Computed values

* Al(CH3)3* dissociation to Al(CH3)2* + CH3* on Rh(111) with 1.9 acac/nm² preadsorbed, 1.57 nm² cell, acac: acetylacetonate: optB88-vdW//rev-vdW-DF2 (remark: the same calculation in rev-vdW-DF2 missed its lab check on clean surfaces' barriers; an adsorbed state may be short-lived) forward activation barrier from the adsorbed reactant 0.06 eV
* Ir(100): cyclo[CH2CH2CH2CH2CH2CH2]* → cyclo[CH2CH2CH2CH2CH2CH]* + H*: optB88-vdW//rev-vdW-DF2 (remark: the same calculation in rev-vdW-DF2 missed its lab check) forward activation barrier from the adsorbed reactant 0.45 eV, transition-state level on the energy profile, with the gas-phase reactant as zero -0.37 eV
* elementary step Ru(acac)3* → Ru(CH3C(O)CHC(CH2)O)(acac)2* + H* on Ru(0001) with 15.7 Zn nm⁻² preadsorbed, 1.59 nm² cell, acac: acetylacetonate: optB88-vdW//rev-vdW-DF2 (remark: the same calculation in rev-vdW-DF2 missed its lab check on clean surfaces' barriers) forward activation barrier from the adsorbed reactant 1.43 eV, transition-state level on the energy profile, with the gas-phase reactant as zero 0.67 eV
* the reaction Al(CH3)3* → Al(CH3)2* + CH3* on Mo(321) precovered with 7.2 CH3 per nm², 1.11 nm² cell: RPBE//rev-vdW-DF2 (remark: it may split as it lands; the saddle has no imaginary mode on a rigid slab; the layer rearranges into a higher form than its reference, and a lower one may exist; the search may have missed a lower arrangement of the layer; the reactant is unbound in this method, so this means little) forward activation barrier from the adsorbed reactant 2.00 eV